Computed values

Crystal; Symmetry; Case; Functional; Result
PdNiP; P-62m; -; optB88-vdW; DOS within ~0.2 eV of EF 0.647 states/eV per atom
Sc2Te; I4/mmm; +3% biaxial strain in the (001) plane; LDA; "DOS within ~0.2 eV of EF 1.051 states/eV per atom; strain energy 15.08 meV per atom; average of the two in-plane principal stresses (tension taken as positive) 3.549 GPa"
tetragonal Mg1 Nb1 Pt2; P4/mmm; -; optB88-vdW; DOS within ~0.2 eV of EF 0.419 states/eV per atom
rhombohedral Al5 As2 Sb3; R3̄m; -1% biaxial strain in the (11-20) plane; GGA-PBEsol; "DOS within ~0.2 eV of EF 0.412 states/eV per atom; strain energy 1.481 meV per atom; average of the two in-plane principal stresses (tension taken as positive) -1.187 GPa"
tetragonal Cd1 Ga1 Zr4; I422; +2% uniaxial strain along [110], other dimensions held; rev-vdW-DF2; DOS within ~0.2 eV of EF 1.139 states/eV per atom
Ge2PtS2Te; P3m1; -; HSEsol+SOC; DOS within ~0.2 eV of EF 0.501 states/eV per atom
trigonal C1 Ge1 Sn6; P3m1; +2.4% biaxial strain in the (0001) plane; GGA-PBEsol; "DOS within ~0.2 eV of EF 0.355 states/eV per atom; strain energy 9.310 meV per atom; average of the two in-plane principal stresses (tension taken as positive) 2.044 GPa"
YZn6Sb; P4/mmm; on the lattice of YPd6Sb; r²SCAN; DOS within ~0.2 eV of EF 0.454 states/eV per atom
trigonal Al1 Ga2 P1 Sb2; P3m1; +2% biaxial strain in the (10-10) plane, other dimensions held; WC; DOS within ~0.2 eV of EF 0.046 states/eV per atom
trigonal C3 Mo4 Ta1 V1; P3m1; -; GGA-PBEsol; "DOS within ~0.2 eV of EF 0.397 states/eV per atom; GH 155.1 GPa; Hill-averaged Young's modulus 391.4 GPa; single-crystal elastic constant C11 511.2 GPa; single-crystal elastic constant C12 134.6 GPa; single-crystal elastic constant C13 173.4 GPa"
TiNbMoSi; P4mm; -; rev-vdW-DF2; "DOS within ~0.2 eV of EF 0.799 states/eV per atom; Fermi velocity averaged over the Fermi surface 3.309 10⁵ m/s"
ScAg2In4; P4/mmm; -; LDA; DOS within ~0.2 eV of EF 0.369 states/eV per atom
TiCu2Si; P4/mmm; -; HSEsol; "DOS within ~0.2 eV of EF 0.328 states/eV per atom; Fermi velocity averaged over the Fermi surface 5.445 10⁵ m/s"
Hf3C2N; P-3m1; +5.4% shear strain between [0001] and [1-100]; GGA-PBEsol; "DOS within ~0.2 eV of EF 0.162 states/eV per atom; strain energy 23.40 meV per atom; shearing stress 11.74 GPa"
epsilon-Ag₃Sn; Pmmn; +1.5% uniaxial strain along [010]; HSE; "DOS within ~0.2 eV of EF 0.209 states/eV per atom; strain energy 1.054 meV per atom; uniaxial normal stress (compression negative) 1.174 GPa"
cubic Mg1 Ni3 S4; P4̄3m; +1.5% shear strain between [001] and [110]; LDA; "DOS within ~0.2 eV of EF 0.815 states/eV per atom; strain energy 0.280 meV per atom; shearing stress 0.365 GPa"